Calculations on trigonal Ca1 F6 V1 Zn1 (P312) ((0001) in-plane biaxial strain of +2.4%) with LDA+U yield a net spin moment of 0.33 μB per atom.